1. Al(C2H5)F2(a) → Al(C2H5)F(a) + F(a) on the Al-terminated (110) face of Al3Ti: harmonic transition-state theory on optB88-vdW//rev-vdW-DF2 (remark: the same calculation in rev-vdW-DF2 missed its lab check on barriers) log10(kf/s⁻¹) at 200 °C 6.8, log10(kf/s⁻¹) at 300 °C 8.0, log10(kf/s⁻¹) at 400 °C 8.7, log10 of the backward rate constant in site⁻¹ s⁻¹ at 300 °C and unit coverages 11.7, log10 of the reaction probability per gas-surface collision at 300 °C 0.0